DFT results

Crystal; Symmetry; Theory; Density of states within about 0.2 eV of the Fermi level [states/eV per atom]
W4Ta3; R3m; LDA; 0.563